Calculated properties

- Ru (P63/mmc), ordered alloy with S on 1 of 16 Ru sites, neutral Ru15S cell of symmetry Pm, in tension along [0001], other stresses relaxed: r2SCAN meta-GGA (remark: not checked against measurements; the cell distorts with no load, and only one orientation of that was followed; earlier instabilities weren't tested; the pure host has one before its peak) ideal tensile strength (first peak of the true stress) 29.3 GPa, engineering tensile strain at the peak stress 9.4 %, change in the ideal tensile strength from the pure host's -35.6 %
- otherwise clean InAs(110), reaction H* + H* → H2(g) (recombinative desorption) at two bonded surface atoms (In-H and As-H), 1.57 nm² cell: r2SCAN+rVV10 (remark: this method missed its lab check on barriers) activation barrier 1.34 eV, reverse barrier (from the adsorbed products) 1.50 eV
- Hf0.5Zr0.5O2 (orthorhombic, (100) orientation) on SiO2 (amorphous), Zr atom (bonded to 6 O at 2.07 to 2.33 Å; 2.1 Å from the defect's centre; 4.0 Å into the orthorhombic Hf0.5Zr0.5O2 from the interface) at an O vacancy (charge 0; 4.5 Å into the orthorhombic Hf0.5Zr0.5O2 from the interface) in a stack: PBEsol ΔSCF on HSE06 geometries (remark: atoms' shifts narrowly missed their lab check; one small model of the interface; the alloy is an ordered stand-in) core-level Zr 3d binding-energy shift (relative to the mean line inside the orthorhombic Hf0.5Zr0.5O2 without the defect) -0.84 eV, initial-state part of the Zr 3d shift (relative to the mean line inside the orthorhombic Hf0.5Zr0.5O2 without the defect) -0.20 eV, final-state (screening) part of the Zr 3d shift (relative to the mean line inside the orthorhombic Hf0.5Zr0.5O2 without the defect) -0.64 eV
- zircon-type hafnium orthosilicate, point defect Ni_Hf, N↑ − N↓ equivalent to 3 μB at q = -1 and 2 μB at q = -2: r2SCAN meta-GGA (remark: such energies were too low in their lab check) vertical emission energy if radiative (electron capture at charge -1) 3.72 eV, vertical photoionization energy (electron release from charge -2) 5.48 eV, vertical emission energy if radiative (hole capture at charge -2) 0.51 eV, vertical photoionization energy (hole release from charge -1) 2.28 eV
- non-crystalline Ga-Zn oxide of metal composition Ga:Zn = 2:1, O atom (bonded to 2 Ga and 1 Zn; 2.87 Å from the defect) at interstitial H (charge -1; as H on metal; nearest metals Zn at 1.7 Å, Zn at 1.7 Å, Ga at 2.5 Å, Ga at 3.1 Å and Ga at 3.3 Å): HSE06 on r2SCAN geometries (remark: such values missed their lab check; a learned potential made the glass; usually not the lowest form at this charge; includes a lasting rearrangement of the glass) quadrupole coupling C_Q of ¹⁷O 6.29 MHz
- β-silicon nitride (P63/m), V_N-Al_Si, 3-fold Si-coordinated N site, mean distance 1.74 Å, total magnetic moment 1 μB for q = -1 and 0 μB for q = -2: r2SCAN meta-GGA (remark: the pair isn't bound at some charges; such energies were too low in their lab check) vertical emission energy if radiative (electron capture at charge -1) 0.74 eV, vertical photoionization energy (electron release from charge -2) 2.49 eV, vertical emission energy if radiative (hole capture at charge -2) 2.50 eV, vertical photoionization energy (hole release from charge -1) 4.25 eV
- an extra Ga atom in amorphous LaAlO3, charge +2, mean over cells' lowest sites: r2SCAN meta-GGA (remark: a learned potential made the glass) Bader charge of Ga 1.33 e, net spin moment 1 μB
- amorphous In-Ga-Zn-O (In:Ga:Zn = 2:1:3), O atom (bonded to 1 In and 3 Zn; 3.44 Å from the defect) at an O vacancy (charge 0; the missing O was bonded to 3 In and 1 Zn; nearest metals In at 1.9 Å, Zn at 2.3 Å, In at 2.4 Å, In at 2.5 Å and Zn at 2.8 Å): r2SCAN meta-GGA (remark: not checked against measurements; a learned potential made the glass; it may ionize in a larger cell; with the core hole its sign may differ) initial-state O 1s binding-energy shift (relative to its element's mean in the defect-free film) 0.47 eV, initial-state O 1s binding-energy shift (relative to the same atom without the defect) 0.25 eV
- gallium(III) nitride, Zn_Ga-Be_Ga, defect charge -1, electron spin 1/2, point symmetry ~C1: HSE06 hybrid DFT net spin on all the Be atoms 0.00 electrons, net spin on all the Ga atoms -0.01 electrons, net spin on all the N atoms 0.97 electrons, net spin on all the Zn atoms 0.04 electrons
- W atom inserted into amorphous TiO2, q = +4, average of the lowest-energy sites of the cells: r2SCAN meta-GGA (remark: this method missed its lab check; a learned potential made the glass; charge or spin leaves the guest in some cells) distance from W to its nearest atom 1.87 Å
- aqueous-phase Ta–O bond scission in the Ta2O5 cluster model TaO(OH)2-OTaO(OH)2 by HO2⁻ without O–O cleavage in the anion, 3 extra explicit H2O, [etchant] = 1 M, incoming ligand coordinates to the metal first: ωB97M-V/C-PCM//B3LYP-D4 (remark: this method missed its lab check; includes the metal's uptake of water; the metal may hold too few waters; forms with a further bridge, which can be much lower, were left out) Gibbs energy of the fourth transition state relative to the separated reactants (2 H transfers, 25 °C) -153.2 kJ/mol, Gibbs energy of the fourth intermediate relative to the separated reactants (with the bond whole and a new group other than water on the metal, 25 °C) -211.8 kJ/mol, Gibbs energy of the product complex relative to the separated reactants (25 °C) -177.7 kJ/mol
- α-cristobalite SiO2(101) with 4.9 single silanols per nm², O atom (in C7H9O3Ru; bonded to 2 O) of the adsorbed product of the step O-Ru(EtCp)* + O3 → O-Ru(EtCpO3)* (earlier: Ru(EtCp)(dmpd) binds at O-H and loses dmpd as Hdmpd; dmpd = 2,4-dimethylpentadienyl), coverage 0.61 per nm²: r2SCAN on r2SCAN+rVV10 geometries (remark: the product may have lower forms; less sure, as electrons probably drifted into a level that the hole pulls down) Bader charge of O (with the core hole, counting its charge) 0.03 e, adsorbate's gain of Bader electrons with the core hole (which overstates the charge transfer) 0.14
- SiGe cluster model Si(GeH3)3-H undergoing Si-H oxidation by aqueous ClO⁻, microsolvated by 3 additional H2O, c(etchant) = 1 mol/L, oxidation in multiple steps: ωB97M-V/SMD//B3LYP-D4 (remark: this method missed its lab check) Gibbs energy of the reactant complex relative to the separated reactants (25 °C) 29.7 kJ/mol, Gibbs energy of the first transition state relative to the separated reactants (Si-O forms, 25 °C) 47.2 kJ/mol, Gibbs energy of the intermediate relative to the separated reactants (adduct, 25 °C) 44.6 kJ/mol, Gibbs energy of the second transition state relative to the separated reactants (H-O forms, Si-H breaks and O-Cl breaks, 25 °C) 100.2 kJ/mol, Gibbs energy of the product complex relative to the separated reactants (25 °C) -361.0 kJ/mol
- reaction Co(acac)3* → Co(CH3C(O)CHC(CH2)O)(acac)2* + H* on Si-terminated CoSi2(111) precovered with 16.1 Si per nm², 1.49 nm² cell, acac: acetylacetonate: RPBE//rev-vdW-DF2 energy of the transition state relative to the gas-phase reactant 3.36 eV
- amorphous In-Ga-Zn-O (In:Ga:Zn = 3:1:2), Ga atom (bonded to 4 O; 3.76 Å from the defect) at an O vacancy holding one H (charge -1; as H on metal; the missing O was bonded to 1 In and 3 Zn; nearest metals Zn at 1.7 Å, Zn at 1.9 Å, In at 2.0 Å, Zn at 2.1 Å and Zn at 3.3 Å): LAK on r2SCAN geometries (remark: such values missed their lab check; a learned potential made the glass; it may ionize in a larger cell; metals trap two of the electrons, and in HSE06 such forms are almost never as stable as charge +1) quadrupole coupling C_Q of ⁷¹Ga -7.2 MHz
- gaseous FeCl(CO)3, name: tricarbonylchloroiron: binary-encounter-Bethe (BEB) theory on G0W0 levels//ωB97X-D3(BJ) (remark: not checked against measurements; a ground state's spin is unsure) total electron-impact ionization cross section at 70 eV 15.7 Å², total electron-impact ionization cross section at 100 eV 16.1 Å², total electron-impact ionization cross section at 200 eV 13.9 Å², total electron-impact ionization cross section at 500 eV 8.82 Å², total electron-impact ionization cross section at 1000 eV 5.53 Å²
- interstitial B near the interface of amorphous Al2O3 on amorphous InGaZn4O7, 1.2 Å into the amorphous InGaZn4O7 from interface 1, bonded to 3 O at charge +3, bonded to 3 O at charge +1: HSE06 hybrid DFT (remark: one site in one model; one charge is only metastable; not converged with the cell's size; its depth differs with its charge; this method missed its lab check; includes rebonding) vertical level above valence band of amorphous InGaZn4O7 (charge +2 to +3) 0.25 eV, relaxation energy after the vertical transition (charge +2 to +3) 4.66 eV, mass-weighted displacement ΔQ between the charge states (+3/+2) 10.5 amu^½ Å
- bare w-ZnO(10-10), O atom (in CHO2; bonded to C, and to Zn of the surface; one of 2 alike) of reacted HCOOH (split into CHO2 (on Zn) and H (on O)), surface coverage 0.75 nm⁻²: PBEsol ΔSCF on r2SCAN+rVV10 geometries (remark: not checked against measurements; other products may be lower) core-level O 1s binding-energy shift (relative to O bonded to C in gaseous HCOOH) -1.59 eV
- monoclinic zirconium oxide (P21/c), La_Zr-Ga_Zr, charge -1, spin 1/2, about C1 symmetry, nucleus: Zr with 7 O at 2.02 to 2.34 Å, 2.14 Å from the atom with the most spin: r2SCAN on HSE06 geometries (remark: this charge is never the stable one) quadrupole coupling eQVzz/h of ⁹¹Zr -27.9 MHz, net spin on the atom (in its Voronoi cell) -0.002 electrons
- zinc-blende GaP (F-43m), N on P's site next to a vacancy of Ga, in its lowest form at each charge: DD-r2SCAN (remark: not checked against measurements) lowest principal value of the elastic dipole (positive if it expands the crystal) (charge -1, Fermi level at the valence band top) -17.3 eV, middle principal value of the elastic dipole (positive if it expands the crystal) (charge -1, Fermi level at the valence band top) -17.3 eV, highest principal value of the elastic dipole (positive if it expands the crystal) (charge -1, Fermi level at the valence band top) -2.9 eV
- SiH3CH3 adsorbed on Co/Si-terminated CoSi(100) precovered with 0.6 iPr-dad per nm², 1.56 nm² cell, iPr-dad: 1,4-diisopropyl-1,4-diazabutadiene: rev-vdW-DF2 (remark: this method missed its lab check on clean surfaces; an adsorbed state may be short-lived; it may split as it lands) adsorption energy (negative if bound) -1.25 eV
- H diffusion along the coincidence-site-lattice interface between Ir(111) and Ta-terminated WC-structured TaN(0001), surface cell ratio 16:13, misorientation 13.9°, ε1 = 2.7% and ε2 = 2.7% in TaN: DFT (PBEsol) (remark: the same calculation in r2SCAN missed its lab check; an idealized interface) energy of the substitutional H above the most stable state of H there 1.51 eV, energy of the interstitial H above the most stable state of H there 0.00 eV
- non-crystalline Ga-Zn oxide of metal composition Ga:Zn = 1:1, Ga atom (bonded to 4 O; 3.77 Å from the defect) at an O vacancy (charge 0; the missing O was bonded to 1 Ga and 2 Zn; nearest metals Ga at 1.5 Å, Zn at 1.6 Å, Zn at 1.7 Å, Zn at 3.5 Å and Zn at 3.6 Å): r2SCAN meta-GGA (remark: not checked against measurements; a learned potential made the glass; with the core hole its sign may differ) initial-state Ga 1s binding-energy shift (relative to its element's mean in the defect-free film) 0.21 eV, initial-state Ga 1s binding-energy shift (relative to the same atom without the defect) 0.01 eV
- gallium(III) arsenide, H_i-Mg_Ga, net spin moment: 1 μB for charge -1, 0 μB for charge -2, metastable defect configuration for charge -1: HISS (remark: one charge is never the lowest (negative U); the pair isn't bound at some charges; this method missed its lab check) transition level above valence band (-1/-2) 0.45 eV, transition level below conduction band (-1/-2) 1.27 eV
- rutile (titania), point defect Cu_Ti: HSE06 hybrid DFT (remark: this charge state isn't settled) distance from the Cu atom to its nearest neighbour, O (charge +1) 1.92 Å, displacement of the Cu atom from the lattice site (charge +1) 0.20 Å
- non-crystalline In-Zn oxide of metal composition In:Zn = 1:5, Zn atom (neighbours O at 1.95, 1.95 and 2.02 Å; H at 1.68 Å; nearest metal Zn at 3.02 Å; 1.68 Å from the defect) at an O vacancy holding two H (charge 0; as two H on metals; the missing O was bonded to 2 In and 2 Zn; nearest metals Zn at 1.9 Å, In at 2.2 Å, In at 2.5 Å, Zn at 2.7 Å and Zn at 3.6 Å): r2SCAN ΔSCF (remark: not checked against measurements; a learned potential made the glass) core-level Zn 2p binding-energy shift (relative to its element's mean in the defect-free film) 0.10 eV
- Mo at the Al site near the interface of a-Al2O3 on ML MoS2, 2.3 Å from interface 1 in a-Al2O3, coordinated by 4 O: HSE06+D3(BJ) (remark: one site in one model; includes a wider rearrangement of the stack; not converged with the cell's size; a broken-symmetry spin state; its depth differs with its charge; this method missed its lab check) effective correlation energy U (charge 0) 0.45 eV
- the aqueous cleavage of the Si-O bond of Si(OH)3-OH by F⁻, 4 further explicit waters, etchant at 1 mol/L, an alternative to the lowest path found, associative path: PBE0-D3(BJ)/SMD//B3LYP-D4 (remark: this method missed its lab check) Gibbs energy barrier at 25 °C (largest rise from the reactants or any minimum reached first) 72.7 kJ/mol
- ordinary Al–O bond near the interface between the Al2O3 film and the As-terminated In0.5Ga0.5As(001) surface, 1.0 Å into the amorphous Al2O3 from interface 1, the upper As-terminated (001) face of In0.5Ga0.5As against Al2O3, total charge 0, reaction: Al-O + HCl → Al-Cl + H-O: r2SCAN meta-GGA (remark: one path at one site in one model; the bonds that change differ from those named; an end point may not be fully relaxed; not checked against measurements) energy of the final state relative to the neutral site alone and HCl in the gas 0.06 eV
- amorphous In-Zn oxide (In:Zn = 1:2), Zn atom (bonded to 4 O; 3.78 Å from the defect) at an O vacancy holding one H (charge -1; as H on metal; the missing O was bonded to 3 In and 2 Zn; nearest metals In at 1.8 Å, Zn at 2.1 Å, In at 2.3 Å, In at 2.8 Å and Zn at 2.9 Å): HSE06 on r2SCAN geometries (remark: such values missed their lab check; a learned potential made the glass; it may ionize in a larger cell; metals trap two of the electrons, and in HSE06 such forms are almost never as stable as charge +1) quadrupole coupling C_Q of ⁶⁷Zn 36.4 MHz
- AlIr (Pm-3m), Ti randomly substituted for Al, Al-site fraction 24%, overall site fraction 11.8/100: DFT (PBEsol) (remark: a cell changed shape, which a film might not allow) density 13.5 g/cm³, volume change from the perfect crystal with as many sites (uncertain by 0.5 points or more) 2.9 %
- the gas-phase dissociative ionization e⁻ + S(OEt)2 → S(OEt) + OEt⁺ (rearranged) + 2 e⁻: B2GP-PLYP-D3(BJ)//ωB97X-D3(BJ) (remark: not checked against measurements) thermochemical threshold energy at 0 K 8.93 eV